Simulation summary

compound	symmetry	system	method	remark	substitution energy E$_{sub}$ [eV]
RuIr3	I4/mmm	Fe substituting for Ir (site 2 of 2), 1 in 24	TM	doubtful: it includes the strain energy of another functional's geometry	0.12
LaNi$_{2}$Ga intermetallic	R-3m, no. 166	cobalt-on-nickel substitution (Co$_{Ni}$), 1 in every 16 substituted	DFT-LDA	doubtful: it includes the strain energy of another functional's geometry	0.32
Nb6MoCr	I4/mmm	Mn substituting for Cr, 1 in 4	vdW-DF2	doubtful: it includes the strain energy of another functional's geometry	-0.41
Mg$_{3}$Cu$_{8}$In intermetallic	P3m1, no. 156	tin-on-magnesium substitution (Sn$_{Mg}$) (next to 12 Cu, 1 In and 3 Mg), 1 in every 9 substituted	r2SCAN meta-GGA	-	0.42
CaMgScIn	F-43m	Zr substituting for Sc, 1 in 8	SOGGA	doubtful: it includes the strain energy of another functional's geometry	0.75
potassium strontium niobium oxide (KSr$_{2}$Nb$_{3}$O$_{9}$)	P-3m1, no. 164	calcium-on-strontium substitution (Ca$_{Sr}$), 1 in every 4 substituted	BEEF-vdW	doubtful: it includes the strain energy of another functional's geometry	0.46
4H-silicon carbide	-	arsenic-on-silicon substitution (As$_{Si}$) (site 2 of 2), 1 in every 16 substituted	r²SCAN+rVV10	-	3.74
Sn$_{2}$Be$_{2}$P$_{3}$As	C2, no. 5	silicon-on-tin substitution (Si$_{Sn}$), 1 in every 12 substituted	HSE06 hybrid DFT	-	-0.30
hafnium zinc nitride (Hf$_{3}$Zn$_{3}$N)	Fd-3m, no. 227	sulfur-on-nitrogen substitution (S$_{N}$), 1 in every 4 substituted	r2SCAN meta-GGA	-	1.58
MnFe2Ni	P4mm	Cu substituting for Ni, 1 in 9	r2SCAN meta-GGA	doubtful: it includes the strain energy of another functional's geometry	0.53
BaSbAs	P3m1, no. 156	aluminum-on-arsenic substitution (Al$_{As}$), 1 in every 9 substituted	r2SCAN meta-GGA	doubtful: the cells may differ in a second way, such as a distortion that only some of them made, so their differences needn't come from the stated change	0.50
CaPd$_{6}$Bi intermetallic	P4/mmm, no. 123	titanium-on-calcium substitution (Ti$_{Ca}$), 1 in every 4 substituted	optB88-vdW	doubtful: it includes the strain energy of another functional's geometry	-0.23